Computed values

DFT-r2SCAN predicts that Mn5Co in Cmmm has a rms displacement at 298 K (Mn, a) of 0.085 Å, a rms displacement at 298 K (Mn, b) of 0.083 Å, a rms displacement at 298 K (Mn, c) of 0.086 Å, a rms displacement at 298 K (Co, a) of 0.079 Å, a rms displacement at 298 K (Co, b) of 0.076 Å and a rms displacement at 298 K (Co, c) of 0.078 Å. r²SCAN + SOC gives valence-band holes in orthorhombic KZnPO4 in Pna21, orthorhombic (remark: The holes are so heavy that they may hop rather than move in bands, which the calculation assumes) a Seebeck coefficient at 600 K (doping 1e+18 per cm³) of 850 μV/K, a Seebeck coefficient at 600 K (doping 1e+19 per cm³) of 651 μV/K, a Seebeck coefficient at 600 K (doping 1e+20 per cm³) of 453 μV/K and a Seebeck coefficient at 600 K (doping 1e+21 per cm³) of 256 μV/K.